We ran DFT-r2SCAN on the (10-10) surface of Y2Ir3Ga in P63/mmc (4.7 Å film) and found that its work function is 3.36 eV.

We ran MACE-MPA-0 (machine-learned potential) on SiSe2 in I-42d and found that its bulk modulus is 23 GPa.

We ran PET-MAD-S 1.6 (machine-learned potential) on La2Rh3CuGa4 in No. 115 and found that its shear modulus (Hill average) is 17.68 GPa, its Young's modulus (Hill average) is 50.10 GPa, its elastic constant C11 is 135.2 GPa, its elastic constant C12 is 63.35 GPa, its elastic constant C13 is 94.09 GPa and its elastic constant C33 is 144.5 GPa.

We ran r²SCAN+SOC on Mg2ZnHgF4 in No. 10 and found that its density of states within about 0.4 eV of the Fermi level is 0.116 states/eV per atom.

We ran DFT (LDA) on a neutral P vacancy in Ge3P4 in No. 215 (28-atom cell, Ge-rich) (remark: doubtful: it includes the strain energy of another functional's geometry) and found that its formation energy is 1.82 eV.

We ran r²SCAN+SOC on Cu-site vanadium in Cu3AsS4 in No. 215 (1 in 12) (remark: doubtful: it includes the strain energy of another functional's geometry) and found that its substitution energy is -1.49 eV.

We ran r²SCAN+SOC on BaRh2GaAs (100) in No. 107 (4.2 Å film) and found that its work function is 4.47 eV.

We ran DFT-PBEsol on Sc6PtCu5 (010) in No. 65 (6.8 Å film) and found that its work function is 3.54 eV.

We ran DFT-r2SCAN on a neutral Ag antisite on the Mg site in MgY2Ag5 in No. 139 (32-atom cell) and found that its mean outward shift of the defect site's first shell of neighbours is -0.018 Å and its largest shift of a host atom is 0.065 Å.

When Ti6ZnAl in No. 200 is calculated with PBEsol+DMFT, the largest lasting moment of a d shell in the paramagnet is 0.216 μB, the largest instantaneous moment of a d shell is 1.688 μB and the mass enhancement of the quasiparticles is 1.242.

When Ba2Ag (10-10) in No. 164 (8.2 Å film) is calculated with r²SCAN+SOC, the computed band gap is 0.00 eV.

We ran EV93 on a (110)-oriented film of Zr2MnRh (about 11 Å thick, with Ti for the outermost Mn) and found that its density of states within about 0.2 eV of the Fermi level is 0.862 states/eV per atom, its spin polarisation near the Fermi level is 16.26 % and its largest spin moment on one atom is 1.027 μB.